1. 2H-WSSe, nanosheet, 2-layer-thick film: GGA-PBE (remark: doubtful) conduction band minimum below the vacuum level 4.7 eV
2. Pt3SSe5 in R3, nanosheet, 2-layer-thick film: r²SCAN+rVV10 (remark: doubtful) conduction band minimum below the vacuum level 4.9 eV
3. MoSSe in P-3m1, nanosheet, layer count 1: r²SCAN (remark: doubtful) conduction band minimum below the vacuum level 4.5 eV
4. In2GaP3 in Imm2, (100) facet, 8.0 Å thin film: PBE+D3(BJ) conduction band minimum below the vacuum level 3.8 eV
5. CuPt-ordered In2PAs in R3m, (11-20) surface, 4.2 Å film: LDA conduction band minimum below the vacuum level 3.7 eV
6. ordered Cd0.5Hg0.5Br2 in C2/m, nanosheet, 2-layer-thick film: r²SCAN+rVV10 conduction band minimum below the vacuum level 4.9 eV
7. ordered W0.5Mo0.5O2 in Cm, nanosheet, 2-layer-thick film: GGA-PBE conduction band minimum below the vacuum level 5.4 eV
8. GaAl5P2As4 in Cm, (010) facet, 18.0 Å thin film: GGA-PBE conduction band minimum below the vacuum level 4.3 eV
9. MnZnSe2 in P3m1, (11-20) surface, 8.1 Å film: GGA-PBEsol conduction band minimum below the vacuum level 4.5 eV
10. InS, nanosheet: LDA conduction band minimum below the vacuum level 5.0 eV
11. SiO2, (100) slab, ca. 8 Å thick, outermost oxygen exchanged for selenium: GGA-PBE conduction band minimum below the vacuum level 2.3 eV
12. Pb2SO, nanosheet: GGA-PBE conduction band minimum below the vacuum level 2.9 eV